Computed values

Mn7W(PO4)12 (space group P1) by HSE06 → computed E_g 0.00 eV
C6H10CdCl4N2 (space group #14) by HSE06 → computed E_g 4.92 eV
filled skutterudite BaFe4P12 by r2SCAN → computed E_g 0.00 eV
CrTiN2 (space group #166) by HSE06 → computed E_g 0.00 eV
NaHgAuSe2 (space group #49) by HSE06 → computed E_g 2.04 eV
Ta3SeBr6Cl (space group #156) by r2SCAN+rVV10 → computed E_g 0.95 eV
Ca5Co2Nb4O18 (space group Pc) by r2SCAN+U → computed E_g 2.77 eV
BiV5O10 (space group C2/m) by r2SCAN+U → computed E_g 0.21 eV
Tl3CePu2Te6 (space group #12) by HSE06 → computed E_g 1.44 eV
LaC2BrO6 (space group #15) by HSE06 → computed E_g 4.97 eV
Na2Co(SeO4)2 (space group #2) by r2SCAN+U → computed E_g 3.40 eV
Cr4RuIr (space group #216) by r2SCAN → computed E_g 0.00 eV